First-principles data

formula; system; functional; remark; desorption energy of the gaseous product [eV]
α-cristobalite SiO2(101) with 2.4 -OSi(CH3)3 nm⁻² and 2.4 OH nm⁻²; etch step (*O)Si(CH3)3 + H2O(g) → (*O)Si(CH3)2(OH) + CH4(g) (H2O replacing CH3), 1.63 nm² cell; HSE06-D3(BJ)//r²SCAN+rVV10; "not checked against measurements; includes a rearrangement after desorption"; -0.10
Si(100) 2×1 with both atoms of every dimer bearing one H; "etch step (*Si)SiCl3 + Cl(g) → *Si• + SiCl4(g) (Cl• breaking the last Si-Si back bond; once the site has reacted with 2 HCl), 1.18 nm² cell"; RPBE//r²SCAN+rVV10; "not checked against measurements; its electronic state is in doubt"; -0.27